Within r²SCAN, hexagonal MgIr₂ (P6₃/mmc) is found to have a volume-normalized absorption cross section of a small nanosphere in water (400–700 nm) of 11 μm²/μm³ and a volume-normalized absorption cross section of a small nanosphere in water (700–1350 nm) of 3.3 μm²/μm³. Within r²SCAN, cubic ScAg₇ (Fm3̄m) is found to have a volume-normalized absorption cross section of a small nanosphere in water (400–700 nm) of 16 μm²/μm³ and a volume-normalized absorption cross section of a small nanosphere in water (700–1350 nm) of 3.3 μm²/μm³. Within r²SCAN, tetragonal MgZrBi (P4/nmm) is found to have a volume-normalized absorption cross section of a small nanosphere in water (400–700 nm) of 7.6 μm²/μm³ and a volume-normalized absorption cross section of a small nanosphere in water (700–1350 nm) of 2.0 μm²/μm³. cubic ScNiCuSn (F4̄3m) was studied in r²SCAN, where its volume-normalized absorption cross section of a small nanosphere in water (400–700 nm) equals 14 μm²/μm³ and its volume-normalized absorption cross section of a small nanosphere in water (700–1350 nm) equals 4.6 μm²/μm³. monoclinic Ca₄Au₅Si₂ (P2/m) was studied in r²SCAN, where its volume-normalized absorption cross section of a small nanosphere in water (400–700 nm) equals 22 μm²/μm³ and its volume-normalized absorption cross section of a small nanosphere in water (700–1350 nm) equals 10 μm²/μm³. Within r²SCAN, SmFe2Ge2 (I4/mmm) is found to have a volume-normalized absorption cross section of a small nanosphere in water (400–700 nm) of 18 μm²/μm³ and a volume-normalized absorption cross section of a small nanosphere in water (700–1350 nm) of 5.9 μm²/μm³. cubic GdRuGa₃ (Pm3̄m) was studied in r²SCAN, where its volume-normalized absorption cross section of a small nanosphere in water (400–700 nm) equals 14 μm²/μm³ and its volume-normalized absorption cross section of a small nanosphere in water (700–1350 nm) equals 4.5 μm²/μm³. Within r²SCAN, tetragonal Cu₂PS₄ (I4̄2m) is found to have a volume-normalized absorption cross section of a small nanosphere in water (400–700 nm) of 3.1 μm²/μm³ and a volume-normalized absorption cross section of a small nanosphere in water (700–1350 nm) of 11 μm²/μm³. Within r²SCAN, tetragonal Sr₂IrAgN (P4/mmm) is found to have a volume-normalized absorption cross section of a small nanosphere in water (400–700 nm) of 24 μm²/μm³ and a volume-normalized absorption cross section of a small nanosphere in water (700–1350 nm) of 5.9 μm²/μm³. Within r²SCAN, orthorhombic Mg₅Au₂ (Ibam) is found to have a volume-normalized absorption cross section of a small nanosphere in water (400–700 nm) of 13 μm²/μm³ and a volume-normalized absorption cross section of a small nanosphere in water (700–1350 nm) of 3.2 μm²/μm³. Within r²SCAN, VFe2Pd (P4/mmm) is found to have a volume-normalized absorption cross section of a small nanosphere in water (400–700 nm) of 8.8 μm²/μm³ and a volume-normalized absorption cross section of a small nanosphere in water (700–1350 nm) of 3.5 μm²/μm³. Within r²SCAN, La2Ir3Sn (R-3m) is found to have a volume-normalized absorption cross section of a small nanosphere in water (400–700 nm) of 15 μm²/μm³ and a volume-normalized absorption cross section of a small nanosphere in water (700–1350 nm) of 4.5 μm²/μm³. Within r²SCAN, monoclinic Au₈Zn₃ (C2/m) is found to have a volume-normalized absorption cross section of a small nanosphere in water (400–700 nm) of 26 μm²/μm³ and a volume-normalized absorption cross section of a small nanosphere in water (700–1350 nm) of 1.8 μm²/μm³. rhombohedral LaCuAl₄Ge₂ (R3̄m) was studied in r²SCAN, where its volume-normalized absorption cross section of a small nanosphere in water (400–700 nm) equals 9.9 μm²/μm³ and its volume-normalized absorption cross section of a small nanosphere in water (700–1350 nm) equals 4.1 μm²/μm³. Hf2TiGa (P4/mmm) was studied in r²SCAN, where its volume-normalized absorption cross section of a small nanosphere in water (400–700 nm) equals 15 μm²/μm³ and its volume-normalized absorption cross section of a small nanosphere in water (700–1350 nm) equals 4.1 μm²/μm³. tetragonal Pd₉Au₂Sb (P4/mmm) was studied in r²SCAN, where its volume-normalized absorption cross section of a small nanosphere in water (400–700 nm) equals 18 μm²/μm³ and its volume-normalized absorption cross section of a small nanosphere in water (700–1350 nm) equals 3.8 μm²/μm³. Within r²SCAN, ZrZnSb2 (Amm2) is found to have a volume-normalized absorption cross section of a small nanosphere in water (400–700 nm) of 14 μm²/μm³ and a volume-normalized absorption cross section of a small nanosphere in water (700–1350 nm) of 6.9 μm²/μm³. monoclinic La₂NiSnN (P2₁/m) was studied in r²SCAN, where its volume-normalized absorption cross section of a small nanosphere in water (400–700 nm) equals 17 μm²/μm³ and its volume-normalized absorption cross section of a small nanosphere in water (700–1350 nm) equals 7.4 μm²/μm³. Within r²SCAN, hexagonal scandium(II) oxide (P6₃/mmc) is found to have a volume-normalized absorption cross section of a small nanosphere in water (400–700 nm) of 33 μm²/μm³ and a volume-normalized absorption cross section of a small nanosphere in water (700–1350 nm) of 6.3 μm²/μm³. tetragonal YZr₂Co₃ (P4/mmm) was studied in r²SCAN, where its volume-normalized absorption cross section of a small nanosphere in water (400–700 nm) equals 11 μm²/μm³ and its volume-normalized absorption cross section of a small nanosphere in water (700–1350 nm) equals 7.3 μm²/μm³. V3Ga (Cmcm) was studied in r²SCAN, where its volume-normalized absorption cross section of a small nanosphere in water (400–700 nm) equals 9.7 μm²/μm³ and its volume-normalized absorption cross section of a small nanosphere in water (700–1350 nm) equals 3.5 μm²/μm³. Within r2SCAN+rVV10, La6InSe5 (C2/m) is found to have a volume-normalized absorption cross section of a small nanosphere in water (400–700 nm) of 25 μm²/μm³ and a volume-normalized absorption cross section of a small nanosphere in water (700–1350 nm) of 13 μm²/μm³. Within r²SCAN, tetragonal YGe (I4₁/amd) is found to have a volume-normalized absorption cross section of a small nanosphere in water (400–700 nm) of 13 μm²/μm³ and a volume-normalized absorption cross section of a small nanosphere in water (700–1350 nm) of 6.5 μm²/μm³. Within r²SCAN, Sc5Zr4Ag (P4/mmm) is found to have a volume-normalized absorption cross section of a small nanosphere in water (400–700 nm) of 19 μm²/μm³ and a volume-normalized absorption cross section of a small nanosphere in water (700–1350 nm) of 5.5 μm²/μm³. Within r2SCAN+rVV10, trigonal La₆Co₂Pd (P3̄1m) is found to have a volume-normalized absorption cross section of a small nanosphere in water (400–700 nm) of 17 μm²/μm³ and a volume-normalized absorption cross section of a small nanosphere in water (700–1350 nm) of 5.5 μm²/μm³. Within r²SCAN, tetragonal Ni₆InBi (P4/mmm) is found to have a volume-normalized absorption cross section of a small nanosphere in water (400–700 nm) of 21 μm²/μm³ and a volume-normalized absorption cross section of a small nanosphere in water (700–1350 nm) of 2.8 μm²/μm³. Er4Ni13C4 (Cmmm) was studied in r²SCAN, where its volume-normalized absorption cross section of a small nanosphere in water (400–700 nm) equals 18 μm²/μm³ and its volume-normalized absorption cross section of a small nanosphere in water (700–1350 nm) equals 5.7 μm²/μm³. tetragonal Fe₂RhAl₃ (P4/mmm) was studied in r²SCAN, where its volume-normalized absorption cross section of a small nanosphere in water (400–700 nm) equals 18 μm²/μm³ and its volume-normalized absorption cross section of a small nanosphere in water (700–1350 nm) equals 6.0 μm²/μm³. Ti2AsSe2 (R-3m) was studied in r2SCAN+rVV10, where its volume-normalized absorption cross section of a small nanosphere in water (400–700 nm) equals 12 μm²/μm³ and its volume-normalized absorption cross section of a small nanosphere in water (700–1350 nm) equals 7.9 μm²/μm³. WCrIr6 (P-6m2) was studied in r²SCAN, where its volume-normalized absorption cross section of a small nanosphere in water (400–700 nm) equals 6.6 μm²/μm³ and its volume-normalized absorption cross section of a small nanosphere in water (700–1350 nm) equals 3.7 μm²/μm³. rock-salt tantalum(IV) carbide was studied in r²SCAN, where its volume-normalized absorption cross section of a small nanosphere in water (400–700 nm) equals 30 μm²/μm³ and its volume-normalized absorption cross section of a small nanosphere in water (700–1350 nm) equals 3.3 μm²/μm³. rhombohedral Ba₃Pt₇Ag₂ (R3̄m) was studied in r²SCAN, where its volume-normalized absorption cross section of a small nanosphere in water (400–700 nm) equals 16 μm²/μm³ and its volume-normalized absorption cross section of a small nanosphere in water (700–1350 nm) equals 3.6 μm²/μm³.